Calculated properties

crystal; space group; experiment; functional; theoretical density from the RPA equilibrium volume [g/cm3]
LaAuO₂; P6₃/mmc, No. 194; -; derived from the RPA on the volume (on r²SCAN's orbitals); 7.89
RbCuTe; P4/nmm, No. 129; -; derived from the RPA on the volume (on r²SCAN's orbitals); 5.333
D03-ordered triiron aluminide; -; density 6.72 g/cm³ (DO3, listed for Cr-containing Fe3Al (about 5% Cr, minor Mo, Nb, Zr, B)); derived from the RPA on the volume (on r²SCAN's orbitals); 6.47
InAsO₄·H₂O; P1̄, No. 2; InAsO4(H2O) (triclinic): density 4.598 g/cm³ (calculated from X-ray cell); derived from the RPA on the volume (on r²SCAN's orbitals); 4.599
BaLa₂H₇; I4/mmm, No. 139; -; derived from the RPA on the volume (on r²SCAN's orbitals); 4.791
AgCdAlTe₃; Cm, No. 8; -; derived from the RPA on the volume (on r²SCAN's orbitals); 5.47
Sr₃Ga(BO₃)₃; R3̄, No. 148; -; derived from the RPA on the volume (on r²SCAN's orbitals); 4.59
KLi₂(OH)₃; P2₁/m, No. 11; -; derived from the RPA on the volume (on r²SCAN's orbitals); 2.02
AgHg₂AlTe₄; I4̄, No. 82; -; derived from the RPA on the volume (on r²SCAN's orbitals); 6.69
Hf₂MoSi₂; P4/mbm, No. 127; -; derived from the RPA on the volume (on r²SCAN's orbitals); 10.22